Simulation summary

Sc6InGa in P4/mmm, Nb substituting for Sc (next to 4 In and 8 Sc), 1 in 24 / r2SCAN+SOC (remark: doubtful: it includes the strain energy of another functional's geometry) / energy of substitution 0.6 eV
ZnTe in F-43m, Pd substituting for Zn, 1 in 16 / r2SCAN+rVV10 (remark: doubtful: it includes the strain energy of another functional's geometry) / energy of substitution 1.8 eV
rhombohedral Al2Ga3P3Sb2 in R3m, rhombohedral, selenium substitutional on antimony (next to 4 Ga), 1-in-8 replacement / optB88-vdW (remark: doubtful: it includes the strain energy of another functional's geometry) / energy of substitution -0.4 eV
cubic antiperovskite BiNSr3, silicon substitutional on nitrogen, 1-in-7 replacement / HSE (remark: doubtful: it includes the strain energy of another functional's geometry) / energy of substitution 3.3 eV